First-principles data

wurtzite AlN, Mg incorporated on the Al sublattice neighboring Mg incorporated on the Al sublattice, charge 0, spin 1, about Cs symmetry, nucleus: Al with 4 N at 1.87 to 1.91 Å, 4.43 Å from the atom with the most spin, mean of 2 alike by DFT-HSE06 (remark: the isotropic part lacks core polarization) => principal ²⁷Al hyperfine value (smallest in size) -11.5 MHz, principal ²⁷Al hyperfine value (middle in size) -13.0 MHz, principal ²⁷Al hyperfine value (largest in size) -13.5 MHz